Simulation summary

NbWMo2S8 in Cm, at 6 GPa
functional: PBE+D3(BJ)
largest Mo–ligand distance in the first coordination shell: 2.394 angstrom
ΔV/V0: -7.826 %

MoHfO5 in No. 31, +2.4% [010] uniaxial strain
functional: DFT (PBE)
largest Mo–ligand distance in the first coordination shell: 1.776 angstrom
average lateral strain: -0.385 %

MoWSSe3 in No. 8, (100) in-plane biaxial strain of -2.4%
functional: PBE+D3(BJ)
largest Mo–ligand distance in the first coordination shell: 2.521 angstrom
εzz (z normal to the (100) plane): 0.953 %

MoW3S2Se6 in No. 6, +1.5% [010] uniaxial strain
functional: PBE+D3(BJ)
largest Mo–ligand distance in the first coordination shell: 2.534 angstrom
average lateral strain: -0.258 %

HfNb2MoN4 in Cm, -1.5% uniaxial strain along [001]
functional: DFT (PBE)
largest Mo–ligand distance in the first coordination shell: 2.183 angstrom
average lateral strain: 0.401 %

IrMoTi2Si4 in No. 6, (001) in-plane biaxial strain of -1.5%
functional: DFT (PBE)
largest Mo–ligand distance in the first coordination shell: 2.630 angstrom
εzz (z normal to the (001) plane): 2.105 %

TaNbMo2Al12 in Pmmm, -3% biaxial strain in the (001) plane
functional: DFT (r2SCAN)
largest Mo–ligand distance in the first coordination shell: 2.840 angstrom
εzz (z normal to the (001) plane): 1.368 %

VMoW2S8 in No. 25
functional: PBE+D3(BJ)
largest Mo–ligand distance in the first coordination shell: 2.388 angstrom

MoTi5N6 in No. 12, -3.6% [001] uniaxial strain
functional: DFT (r2SCAN)
largest Mo–ligand distance in the first coordination shell: 2.167 angstrom
average lateral strain: 0.985 %

MoSnO5 in No. 11, (001) in-plane biaxial strain of +0.8%
functional: rev-vdW-DF2
largest Mo–ligand distance in the first coordination shell: 2.038 angstrom
εzz (z normal to the (001) plane): -0.751 %

Mo3HfN4 in No. 10, (001) in-plane biaxial strain of -2%
functional: DFT (PBE)
largest Mo–ligand distance in the first coordination shell: 2.209 angstrom
εzz (z normal to the (001) plane): 0.991 %

NbW2Mo in Pm, at 6 GPa
functional: DFT (r2SCAN)
largest Mo–ligand distance in the first coordination shell: 2.771 angstrom
ΔV/V0: -2.096 %

Mo5NbN6 in No. 12, -1.5% [001] uniaxial strain
functional: DFT (r2SCAN)
largest Mo–ligand distance in the first coordination shell: 2.221 angstrom
average lateral strain: 0.358 %

ReMo4 in No. 12, (001) in-plane biaxial strain of +1%
functional: DFT (PBEsol)
largest Mo–ligand distance in the first coordination shell: 2.748 angstrom
εzz (z normal to the (001) plane): -0.995 %

Mo5W3N8 in No. 8, +1.5% [001] uniaxial strain
functional: DFT (PBE)
largest Mo–ligand distance in the first coordination shell: 2.280 angstrom
average lateral strain: -0.480 %

MoNb in No. 35, (001) in-plane biaxial strain of -1.5%
functional: DFT (r2SCAN)
largest Mo–ligand distance in the first coordination shell: 3.224 angstrom
εzz (z normal to the (001) plane): 1.643 %

MoW2O9 in No. 65, +1.6% [001] uniaxial strain
functional: DFT (PBE)
largest Mo–ligand distance in the first coordination shell: 1.945 angstrom
average lateral strain: -0.111 %

MoWSe2Te2 in No. 8, +2.4% [010] uniaxial strain
functional: rev-vdW-DF2
largest Mo–ligand distance in the first coordination shell: 2.740 angstrom
average lateral strain: -0.520 %

Zr2TiMoS8 in P2/m, -2% uniaxial strain along [100]
functional: rev-vdW-DF2
largest Mo–ligand distance in the first coordination shell: 2.463 angstrom
average lateral strain: 0.366 %

Ni3Co3MoTa in No. 6, (001) in-plane biaxial strain of -0.75%
functional: DFT (PBE)
largest Mo–ligand distance in the first coordination shell: 2.627 angstrom
εzz (z normal to the (001) plane): 0.598 %

MoO3-II in No. 11, +1% [010] uniaxial strain
functional: rev-vdW-DF2
largest Mo–ligand distance in the first coordination shell: 1.958 angstrom
average lateral strain: -0.498 %

Mo2NbTaP4 in No. 44, (100) in-plane biaxial strain of +0.8%
functional: DFT (PBE)
largest Mo–ligand distance in the first coordination shell: 2.485 angstrom
εzz (z normal to the (100) plane): -0.690 %

PtRhMo2 in No. 25, (100) in-plane biaxial strain of +1.6%
functional: DFT (PBEsol)
largest Mo–ligand distance in the first coordination shell: 2.807 angstrom
εzz (z normal to the (100) plane): -1.714 %

MoWS2Se2 in No. 6, (001) in-plane biaxial strain of +3%
functional: PBE+D3(BJ)
largest Mo–ligand distance in the first coordination shell: 2.544 angstrom
εzz (z normal to the (001) plane): -1.636 %

Mo5Ta in No. 10, +1.5% [010] uniaxial strain
functional: DFT (LDA)
largest Mo–ligand distance in the first coordination shell: 3.172 angstrom
average lateral strain: -0.478 %

MoO2Br2, 2D slab
functional: DFT (PBE)
remark: doubtful
largest Mo–ligand distance in the first coordination shell: 1.754 angstrom

Ga4Mo in No. 71
functional: DFT (PBEsol)
largest Mo–ligand distance in the first coordination shell: 2.822 angstrom

CrMo3N4 in No. 12, at p = 10 GPa
functional: DFT (PBEsol)
largest Mo–ligand distance in the first coordination shell: 2.141 angstrom
ΔV/V0: -2.602 %

Mo3W2 in No. 12, +1% [001] uniaxial strain
functional: DFT (r2SCAN)
largest Mo–ligand distance in the first coordination shell: 2.769 angstrom
average lateral strain: -0.309 %

MoPAs in No. 8, +0.8% [100] uniaxial strain
functional: DFT (r2SCAN)
largest Mo–ligand distance in the first coordination shell: 3.245 angstrom
average lateral strain: -0.162 %

MoWSe4 in No. 59
functional: PBE+D3(BJ)
largest Mo–ligand distance in the first coordination shell: 2.532 angstrom

MoW3O12 in No. 25, -3% [001] uniaxial strain
functional: DFT (PBEsol)
largest Mo–ligand distance in the first coordination shell: 1.895 angstrom
average lateral strain: 0.549 %